r2SCAN+rVV10 run on pseudomorphic Zn overlayer on Cu(111) (remark: this method missed its lab check on wetting) finished: layer 1 addition energy per atom, relative to the equilibrium bulk metal (negative: wets) = -0.38 eV, ΔE per atom for adding monolayer 2 from unstrained bulk metal = -0.08 eV, ΔE per atom for adding monolayer 3 from unstrained bulk metal = 0.04 eV, areal energy cost of depositing the first monolayer from the bulk metal (negative if favorable) = -1.11 J m-2, cohesive energy per atom of the first monolayer on the substrate, including film–substrate bonding, vs. free atoms (positive = bound) = 2.07 eV, energy cost per atom of placing the first monolayer in the second layer, with the substrate's top layer above it = 0.32 eV
r2SCAN-D4/SMD//B3LYP-D4 with 12 explicit outer waters run on reaction [Cu(H2O)6]²⁺ + C2H3N ⇌ [Cu(C2H3N)(H2O)4]²⁺ + 2 H2O in aqueous solution, ligand, in any protonation state: acetonitrile (remark: the same calculation in ωB97M-V/SMD missed its lab check; the method's mean absolute error on like measurements is 1.9 log units) finished: log K for binding at 25 °C = 3.0
RPBE//rev-vdW-DF2 run on the reaction BHN(C(CH3)(NCH3))(CH3)* → BN(C(CH3)(NCH3))(CH3)* + H* on Cu(111) (remark: not checked against measurements) finished: reaction energy with each species adsorbed separately = -0.08 eV
LAK on r2SCAN geometries run on a-In-Ga-O (cation ratio In:Ga = 1:2), O atom (bonded to 1 In and 2 Ga; to 2 In and 2 Ga without the defect; 1.80 Å from the defect) at an O vacancy (charge +2; the missing O was bonded to 1 In and 2 Ga; nearest metals Ga at 2.1 Å, In at 2.1 Å, Ga at 2.2 Å, Ga at 2.6 Å and Ga at 3.4 Å) (remark: such values missed their lab check; a learned potential made the glass; includes a lasting rearrangement of the glass) finished: ¹⁷O NMR quadrupolar coupling parameter C_Q = 4.32 MHz
rev-vdW-DF2 run on Al-terminated θ-CuAl2(001) with adsorbed cyclo[CCCHCHCH] (remark: this method missed its lab check; the surface itself rearranges) finished: formation energy relative to CH4(g) and H2(g) = 5.50 eV
GGA-PBEsol run on Ca/Hf co-substituted wurtzite GaN with cation-site fractions of 25% Ca and 25% Hf, zero external stress, random alloy modelled by one Ga24Ca12Hf12N48 SQS (remark: the same calculation in r2SCAN+rVV10 missed its lab check) finished: optical dielectric constant normal to the c-axis = 6.30, ε_∞,∥ = 6.50
r2SCAN+rVV10//rev-vdW-DF2 run on adsorbed CNH2 on Si-terminated Mo5Si3(110) (remark: the same calculation in rev-vdW-DF2 missed its lab check) finished: formation energy relative to CH4(g), NH3(g) and H2(g) = 1.06 eV
RPBE//r2SCAN+rVV10 run on pristine TiN(100), reaction Zr(NMe2)4 → Zr(NMe2)3* + NMe2* (Zr(NMe2)4 = tetrakis(dimethylamido)zirconium), lateral cell area: 1.16 nm² (remark: r2SCAN+rVV10 missed its lab check on barriers; crowded by its periodic images) finished: activation energy from the adsorbed state = 1.29 eV, TS energy relative to separated reactants = 1.87 eV